Calculated properties

| Crystal | System | Method | Remark | Result |
|---|---|---|---|---|
| the gas-phase oxidative addition Cu(acac) + NH3 → CuH(acac)(NH2) | acac: acetylacetonate | ωB97X-D3(BJ) | a species has a lower, rearranged form; a species is a high-lying triplet, not what would really form | N–H distance in the product (broken bond) 2.55 Å; N–H Mayer bond order in the product (broken bond) 0.00; interatomic distance R(Cu-N) of the newly created bond in the product 1.97 Å; Cu–N Mayer bond order in the product (new bond) 0.56; interatomic distance R(Cu-H) of the newly created bond in the product 1.55 Å; Cu–H Mayer bond order in the product (new bond) 0.90 |
| transition state of the gas-phase oxidative addition Ir(hfac)(CO)2 + NH3 → IrH(hfac)(NH2)(CO)2 | singlet path; hfac: hexafluoroacetylacetonate | ωB97X-D3(BJ) | - | bond-breaking N···H distance 1.51 Å; MBO(N–H) for the breaking bond 0.37; incipient Ir–N bond distance 2.04 Å; Ir–N Mayer bond order (forming bond) 0.69; incipient Ir–H bond distance 1.63 Å; Ir–H Mayer bond order (forming bond) 0.63 |